Calculated properties

* MgLa6Al (P4/mmm), +3% uniaxial strain along [001], other dimensions held: PBEsol density of states within about 0.2 eV of the Fermi energy 1.347 states/eV per atom, E(ε) − E(0) 5.053 meV per atom, uniaxial stress (tension positive) 1.682 GPa
* Ba2TiMnO6 (P4/mmm): PBE (remark: not the ground state; doubtful) density of states within about 0.2 eV of the Fermi energy 0.179 states/eV per atom, spin polarization near E_F 77.12 %
* GeCSi6 (R3), (0001) in-plane biaxial strain of -3%: PBE density of states within about 0.2 eV of the Fermi energy 0.162 states/eV per atom, E(ε) − E(0) 17.15 meV per atom, average in-plane stress (tensile positive) -5.585 GPa
* TaW (Cmmm), on the lattice of HfW: PBE density of states within about 0.2 eV of the Fermi energy 0.866 states/eV per atom, Fermi-surface average of v_F 5.589 10⁵ m/s, G_H 52.65 GPa, VRH-averaged elastic modulus E 143.8 GPa, Poisson's ratio ν_H in the Hill approximation 0.365, polycrystalline longitudinal elastic wave velocity v_l 3.883 km/s
* Si3CGe2 (Imm2), (001) in-plane biaxial strain of +1.5%: rSCAN density of states within about 0.2 eV of the Fermi energy 0.067 states/eV per atom
* Zn3PBi (Pmm2), (001) in-plane biaxial strain of +0.8%: PBEsol density of states within about 0.2 eV of the Fermi energy 0.241 states/eV per atom, E(ε) − E(0) 0.386 meV per atom, average in-plane stress (tensile positive) 0.407 GPa
* WMoN2 (P-3m1), +1.5% uniaxial strain along [0001], other dimensions held: revPBE density of states within about 0.2 eV of the Fermi energy 0.469 states/eV per atom, Fermi-surface average of v_F 7.063 10⁵ m/s
* LuIn3 (Pm-3m): PBE+SOC density of states within about 0.2 eV of the Fermi energy 0.429 states/eV per atom
* Fe7Ni (C2/m), +0.8% strain applied along the [100] axis: PBE density of states within about 0.2 eV of the Fermi energy 0.883 states/eV per atom, spin polarization near E_F -2.88 %, largest local spin magnetic moment μ_spin 2.530 μ_B, E(ε) − E(0) 0.476 meV per atom, uniaxial stress (tension positive) 1.983 GPa
* hcp copper (P63/mmc): LDA density of states within about 0.2 eV of the Fermi energy 0.314 states/eV per atom
* Ta (Im-3m), +1% biaxial strain in the (001) plane: RPBE density of states within about 0.2 eV of the Fermi energy 1.375 states/eV per atom, Fermi-surface average of v_F 5.717 10⁵ m/s, E(ε) − E(0) 2.779 meV per atom, average in-plane stress (tensile positive) 2.095 GPa
* LiBe2Ge2 (P4/nmm): WC (remark: doubtful) density of states within about 0.2 eV of the Fermi energy 0.197 states/eV per atom
* Cd2AsCl (R-3m): PBEsol+D3 density of states within about 0.2 eV of the Fermi energy 0.212 states/eV per atom, Fermi-surface average of v_F 5.752 10⁵ m/s
* IrAl3 (R-3m): PBEsol density of states within about 0.2 eV of the Fermi energy 0.397 states/eV per atom, Fermi-surface average of v_F 6.329 10⁵ m/s
* Ge2SbGaTe5 (P3m1): LDA density of states within about 0.2 eV of the Fermi energy 0.300 states/eV per atom
* ThAu (Cmcm): r²SCAN density of states within about 0.2 eV of the Fermi energy 1.011 states/eV per atom, Fermi-surface average of v_F 3.384 10⁵ m/s, G_H 23.55 GPa, VRH-averaged elastic modulus E 65.37 GPa, Poisson's ratio ν_H in the Hill approximation 0.388, polycrystalline longitudinal elastic wave velocity v_l 3.070 km/s
* CsCl-type nickel monoaluminide, -1% strain applied along the [110] axis: r2SCAN+rVV10 density of states within about 0.2 eV of the Fermi energy 0.412 states/eV per atom, Fermi-surface average of v_F 7.087 10⁵ m/s
* ordered Ta0.5Nb0.5Al3 (P4/mmm), (001) in-plane biaxial strain of +1%: RPBE density of states within about 0.2 eV of the Fermi energy 0.134 states/eV per atom
* Ba2RuTaO6 (P4/mmm), under biaxial strain of +3.6% in the (001) plane, other dimensions fixed: LDA density of states within about 0.2 eV of the Fermi energy 0.348 states/eV per atom, spin polarization near E_F -26.89 %, largest local spin magnetic moment μ_spin 0.846 μ_B
* nickel (Fm-3m): PBEsol density of states within about 0.2 eV of the Fermi energy 1.643 states/eV per atom, Fermi-surface average of v_F 2.885 10⁵ m/s, spin polarization near E_F -79.76 %, G_H 107.5 GPa, VRH-averaged elastic modulus E 278.5 GPa, elastic stiffness coefficient c11 315.3 GPa [experimental value: shear modulus = 79 GPa (soft-annealed), Young's modulus = 207 GPa (bulk), C11 = 251 GPa (fcc, single crystal)]
* Ni3Ag3In2 (R3m), 3 GPa: TPSS density of states within about 0.2 eV of the Fermi energy 0.600 states/eV per atom
* WNbCSi (R3m), (0001) in-plane biaxial strain of +2.4%: PBE density of states within about 0.2 eV of the Fermi energy 0.730 states/eV per atom, Fermi-surface average of v_F 3.890 10⁵ m/s, E(ε) − E(0) 9.216 meV per atom, average in-plane stress (tensile positive) 4.763 GPa
* AgAl (R-3m), -1.2% biaxial strain in the (0001) plane: PBEsol density of states within about 0.2 eV of the Fermi energy 0.309 states/eV per atom, Fermi-surface average of v_F 9.752 10⁵ m/s, E(ε) − E(0) 2.768 meV per atom, average in-plane stress (tensile positive) -2.301 GPa
* CdGa2As2 (Cmmm): PBE density of states within about 0.2 eV of the Fermi energy 0.374 states/eV per atom
* L12 Ni3Fe (Pm-3m), (001) in-plane biaxial strain of +1%: PBE density of states within about 0.2 eV of the Fermi energy 0.736 states/eV per atom, spin polarization near E_F -59.03 %, largest local spin magnetic moment μ_spin 2.952 μ_B, E(ε) − E(0) 1.579 meV per atom, average in-plane stress (tensile positive) 2.365 GPa [experimental value: unstrained Ni3Fe (Cu3Au type (L1_2), Pm-3m): ordered moment = 2.97 μB (for Fe, 298 K, neutron diffraction and magnetization)]
* Sn3ZnS2Se2 (I4/mmm): PBE density of states within about 0.2 eV of the Fermi energy 0.111 states/eV per atom
* Al3NSb2 (P3m1): r²SCAN density of states within about 0.2 eV of the Fermi energy 0.164 states/eV per atom
* ScCd2NbO6 (P4/mmm), with the lattice vectors of ScCd2VO6: PBEsol (remark: doubtful) density of states within about 0.2 eV of the Fermi energy 0.022 states/eV per atom
* Ag2MnGeSe4 (I-42m): PBEsol (remark: not the ground state; doubtful) density of states within about 0.2 eV of the Fermi energy 0.034 states/eV per atom, spin polarization near E_F 47.50 %
* Cu4O2SeS (P2), (001) in-plane biaxial strain of -1.5%: PBE+D3(BJ)+U density of states within about 0.2 eV of the Fermi energy 0.396 states/eV per atom
* SbNbP2Br2 (P-6m2): PBE+D3(BJ) density of states within about 0.2 eV of the Fermi energy 0.571 states/eV per atom
* VMnAs (P4/nmm): MS2 density of states within about 0.2 eV of the Fermi energy 0.791 states/eV per atom, spin polarization near E_F 9.58 %, largest local spin magnetic moment μ_spin 3.170 μ_B